Computed values

Gd3In3Si [Imm2] was studied in PET-OMat-S (machine-learned potential) (remark: without LO-TO splitting), where its maximum zone-center phonon frequency (no LO-TO splitting) equals 316 cm-1.

Within PET-MAD-S 1.6 (machine-learned potential), tetragonal Hf₂RhAu₃ [P4mm, #99] is found to have a modulus of rigidity (Hill average) of 48.53 GPa, an E_Hill of 132.0 GPa, an elastic modulus C11 of 178.9 GPa, an elastic modulus C12 of 153.3 GPa, an elastic modulus C13 of 127.5 GPa and an elastic modulus C33 of 247.7 GPa.

trigonal ordered Mg₀.₅Zn₀.₅Se [P3m1, #156] was studied in vdW-DF-C09, where its conduction-band effective mass equals 0.14 m_e.

Within WC, orthorhombic Ca₂CoO₃ [Immm, #71] (on the lattice of Ca2MnO3) is found to have a computed energy gap of 0.00 eV.

Within DFT (r2SCAN), monoclinic ordered HfTe₀.₂₅Se₀.₇₅ [C2, #5] (+0.8% biaxial strain in the (010) plane) is found to have a total energy per atom referenced to zero strain of 1.936 meV atom⁻¹ and an average in-plane normal stress (+ tensile, − compressive) of 1.894 GPa.

Co6CuAu [P2/m] was studied in PBEsol+SOC, where its net spin moment equals 1.25 μ_B/atom.

Ti2MnRh2CuGa2 [P-4m2] was studied in DFT (PBEsol), where its D(E) averaged from about 0.2 eV below to about 0.2 eV above EF equals 0.345 states/eV per atom, its modulus of rigidity (Hill average) equals 85.80 GPa, its E_Hill equals 225.2 GPa, its elastic modulus C11 equals 327.1 GPa, its elastic modulus C12 equals 112.9 GPa and its elastic modulus C13 equals 162.8 GPa.

Within DFT (LDA), rhombohedral InAl₆Sb₇ [R3, #146] is found to have a formation enthalpy of -0.14 eV per atom.

Fe5CoNi2 [I4/mmm] (-1% biaxial strain in the (001) plane) was studied in DFT (PBEsol), where its cell length a equals 3.405 Å, its cell parameter along the c axis equals 14.89 Å, its D_calc equals 8.760 g/cm3, its average nearest-neighbor distance equals 2.408 Å, its d_min(Ni–first shell) equals 2.408 Å and its first-shell Ni bond distance (max.) equals 2.482 Å.

Y3TaO7 [Cmcm] was studied in r2SCAN-L, where its computed lowest direct band-gap energy E_dir equals 3.817 eV.

Within DFT (r2SCAN), MnNiSn [P63/mmc] (on the lattice of MnNiGe) is found to have a D(E) averaged from about 0.2 eV below to about 0.2 eV above EF of 0.625 states/eV per atom, a DOS spin polarization near EF of -59.52 % and a maximum site-projected spin moment of 3.534 Bohr magnetons.

orthorhombic Hf₃InC [Cmcm, #63] was studied in DFT (PBEsol), where its lowest zone-center optical phonon frequency (negative if imaginary) equals 84.33 cm-1.

Within PET-OMat-S (machine-learned potential), Fe4Ir2GaSn [P-4m2] is found to have a formation enthalpy of -0.09 eV per atom.

trigonal TiSn₂Pt₂Se₁₀ [P3m1, #156] (+1.2% uniaxial strain along [1-100]) was studied in r2SCAN+rVV10, where its average volume per atom equals 23.5 Å³ per atom.

Cd5Zn2Te7 [R3m] was studied in Stillinger-Weber (force field), where its bulk modulus equals 46 GPa.

Within SOGGA11, orthorhombic Al₂CrTeO₈ [Cmmm, #65] (remark: doubtful: it includes the strain energy of another functional's geometry) is found to have a formation enthalpy of -1.70 eV per atom.